First-principles data

crystal & space group & system & functional & remark & result \\
\hline
monoclinic Zr₄NiSi₄ & C2/m, no. 12 & neutral Si vacancy defect (Vac_Si) (10-fold site), 27-atom cell & r2SCAN & doubtful: the average over energy may be far from the value at the Fermi level itself, and can even change the other way & DOS near EF (about ±0.4 eV) 0.506 states/eV per atom \\
tetragonal ordered Sr₀.₇₅Ca₀.₂₅S & P4/mmm, no. 123 & substitutional P on the S site (P_S) (next to 6 Sr), 1 in 16 & DD-r2SCANH & - & net spin magnetisation per cell 1 Bohr magnetons; largest local magnetic moment (spin contribution) 0.686 Bohr magnetons \\
CaPdCuGa2 & I-4m2 & (100) surface, 8.5 Å film & r2SCAN & doubtful & DOS near EF (about ±0.2 eV) 0.433 states/eV per atom \\
rhombohedral YNbNi₂Sn₂ & R3m, no. 160 & neutral Nb vacancy defect (Vac_Nb), 24-atom cell, from the pure elements & LAK & doubtful: it includes the strain energy of another functional's geometry & energy of formation 3.02 eV \\
BaMg2Bi2 & I4/mmm & (101) surface, 13.2 Å film & HSE06 & - & calculated minimum vertical band gap 1.124 eV \\
PtTa2Se6 & - & neutral Pt-on-Se antisite (site 2 of 3) in a sheet, 27-atom cell & r2SCAN & doubtful & vacuum work function 4.83 eV \\
monoclinic ordered Hf₀.₅Ti₀.₅SSe & C2/m, no. 12 & 2D sheet, 4 layers & r2SCAN+D3(BJ) & - & electron affinity (EA) 5.61 eV \\
rhombohedral Sr₃MgY₃S₈ & R3̄m, no. 166 & neutral Y vacancy defect (Vac_Y), 30-atom cell & r2SCAN+D3(BJ)-ATM & - & DOS near EF (about ±0.4 eV) 0.276 states/eV per atom \\
LaIr2PdAl4 & R-3m & (10-10) surface, 6.1 Å film & r2SCAN+SOC & - & vacuum work function 3.43 eV \\
rhombohedral BaOsF₆ & R3̄, no. 148 & - & HISS & - & largest local magnetic moment (spin contribution) 1.293 Bohr magnetons \\
orthorhombic GaAl₂In₃P₃Sb₃ & Pmm2, no. 25 & - & LDA & doubtful: it includes the strain energy of another functional's geometry & formation enthalpy -0.21 eV per atom \\
rhombohedral Sb₄Se₃ & R3̄m, no. 166 & neutral O in an interstitial position (Oᵢ), 28-atom cell & r2SCAN+D4 & - & calculated highest occupied to lowest unoccupied eigenvalue gap 0.000 eV \\
trigonal Co₃CuAl₂ & P3m1, no. 156 & (112̄0)-oriented surface, 5.2 Å film & PBEsol & - & vacuum work function 4.31 eV \\
hexagonal CaCo₆As₄ & P6̄m2, no. 187 & substitutional Ni on the Co site (Ni_Co) (11-fold site), 1 in 18 & PET-OMat-S (machine-learned potential) & - & ΔE_sub -0.04 eV \\
CsCl-type FeAl & - & substitutional Cu on the Al site (Cu_Al), 1 in 16 & PBEsol+DMFT & - & largest persistent d-electron local moment in the paramagnet 0.848 Bohr magnetons; largest instantaneous d-electron local moment 1.844 Bohr magnetons \\
monoclinic Ca₅MgTe₄S₂ & C2/m, no. 12 & - & r2SCAN & - & calculated band gap 2.12 eV \\
tetragonal La₂CoZnBi & P4/mmm, no. 123 & substitutional Mg on the Zn site (Mg_Zn), 1 in 6 & r2SCAN & doubtful: it includes the strain energy of another functional's geometry & ΔE_sub 0.29 eV \\
C40 CrSi2 & P6222 & Au substituting for Si, 1 in 18 & AM05 & - & calculated highest occupied to lowest unoccupied eigenvalue gap 0.000 eV \\
cubic NbFeNiGa & F4̄3m, no. 216 & neutral Nb on the Fe site (Nb_Fe), 32-atom cell, from the pure elements & SevenNet-l3i5 (machine-learned potential) & - & energy of formation 1.87 eV \\
Rb2NaCuF6 & Fm-3m & - & r2SCAN & - & largest local magnetic moment (spin contribution) 1.156 Bohr magnetons \\
trigonal MoN & P3m1, no. 156 & substitutional Sn on the Mo site (Sn_Mo), 1 in 18 & HSE06 & - & ΔE_sub 3.53 eV \\
hexagonal Zr₄AuGaN₂ & P6̄m2, no. 187 & neutral Ga on the Zr site (Ga_Zr) (site 1 of 2), 32-atom cell, from the pure elements & SG4 & doubtful: it includes the strain energy of another functional's geometry & energy of formation 3.16 eV \\
tetragonal Nb₅Pd₄Au & P4/mmm, no. 123 & (110)-oriented surface, 7.9 Å film & HSE06 & doubtful: it includes the strain energy of another functional's geometry & E_surf 2.22 J m⁻² \\
monoclinic MoReS₄ & C2/m, no. 12 & 2D sheet, 1 layer & LDA & - & vacuum work function 5.99 eV \\
tetragonal Zr₂Ti₄CrN₇ & I4/mmm, no. 139 & - & PBEsol & not the ground state & DOS near EF (about ±0.4 eV) 0.408 states/eV per atom; spin polarization near the Fermi level -0.68 %; largest local magnetic moment (spin contribution) 2.070 Bohr magnetons \\
tetragonal Ti₂Ag₅ & I4/mmm, no. 139 & (110)-oriented surface, 4.1 Å film & r2SCAN & - & mean nearest-neighbour (NN) spacing 2.782 Å; distance between the top and bottom atomic planes of the slab 2.018 Å; smallest interatomic separation 2.677 Å \\
rhombohedral Ti₆GaC & R3̄, no. 148 & - & PBEsol & - & bulk modulus B 128 GPa \\
hexagonal TiMo₃Se₈ & P6̄m2, no. 187 & - & GFN1-xTB (tight binding) & - & DOS near EF (about ±0.4 eV) 0.249 states/eV per atom \\
tetragonal NiCu₂Al & P4/mmm, no. 123 & substitutional Ge on the Al site (Ge_Al), 1 in 8 & HSE06 & - & ΔE_sub 0.75 eV \\
triclinic Ca₅Pt₂ & P1̄, no. 2 & substitutional Y on the Ca site (Y_Ca) (10-fold site), 1 in 20 & MACE-MPA-0 (machine-learned potential) & - & ΔE_sub 0.02 eV \\
SnTaO3 & C2 & (100) surface, 5.2 Å film & r2SCAN & - & electron affinity (EA) 4.31 eV \\
trigonal MgPbSnSe₃ & P3m1, no. 156 & - & HSE06 & - & calculated largest energy gap near the Fermi level 0.620 eV; calculated highest occupied to lowest unoccupied eigenvalue gap 0.620 eV \\